Crystal  Symmetry  Theory  Density of states at the Fermi energy [per eV per atom]
Al3Mn4V  P4/mmm  r2SCAN meta-GGA  0.45